{"formula": "Cd2HgS2Te", "sg": "No. 156", "xc": "PET-MAD-S 1.6 (machine-learned potential)", "lowest optical-branch frequency at the BZ center (negative for an imaginary mode) [cm-1]": 24.91}
{"formula": "Ga3Al4As4Sb3", "sg": "No. 8", "xc": "DFT (PBEsol)", "unit-cell edge length a [angstrom]": 7.186, "b-axis lattice constant [angstrom]": 4.149, "length of lattice vector c [angstrom]": 23.88}
{"formula": "Al2NP", "sg": "P3m1", "case": "Ge substituting for P, 1 in 9", "xc": "DFT-LDA", "remark": "doubtful: the moment doesn't fit the electron count, so bands are partly filled on this k-mesh", "calculated occupied-unoccupied gap [eV]": 0.000}
{"formula": "Al3PAs2", "sg": "P3m1", "case": "neutral P vacancy, 24-atom cell", "xc": "revPBE", "remark": "doubtful: the moment doesn't fit the electron count, so bands are partly filled on this k-mesh", "total magnetic moment per cell [Bohr magnetons]": 0.778, "highest spin magnetic moment among all atomic sites [Bohr magnetons]": 0.192}
{"formula": "SnPtS2Se2", "sg": "No. 10", "case": "ultrathin sheet, 2 layers", "xc": "PBE+D3(BJ)", "⟨dNN⟩ [angstrom]": 2.473, "thickness between the outermost atoms [angstrom]": 8.323, "average spacing between adjacent layers [angstrom]": 5.444}
{"formula": "Be2Zn4Te2SSe3", "sg": "Cm", "xc": "PET-OMat-S (machine-learned potential)", "cell volume per atom [Å³ per atom]": 22.8}
{"formula": "NiAl", "sg": "C2/m", "case": "(100) surface, 10.7 Å film", "xc": "SevenNet-0 (machine-learned potential)", "surface formation energy [J m⁻²]": 1.88}
{"formula": "WTiS4", "sg": "No. 74", "xc": "r2SCAN+D3(BJ)", "calculated band gap [eV]": 0.00}
{"formula": "ordered Mg0.5Cd0.5Co2O4", "sg": "No. 216", "xc": "DFT (PBE)", "heat of formation [eV per atom]": -1.28}
{"formula": "RuCo(11-20)", "sg": "No. 166", "case": "5.2 Å film", "xc": "DFT (PBEsol)", "remark": "not the ground state", "DOS within ~0.2 eV of EF [states/eV per atom]": 1.513, "spin polarization around the Fermi energy [%]": -4.06, "highest spin magnetic moment among all atomic sites [Bohr magnetons]": 1.517}
{"formula": "InAl2As2Sb", "sg": "P3m1", "xc": "r2SCAN+rVV10", "heat of formation [eV per atom]": -0.36}
{"formula": "Pd6Si2Ge", "sg": "No. 174", "xc": "DFT (PBEsol)", "cell volume per atom [Å³ per atom]": 14.2}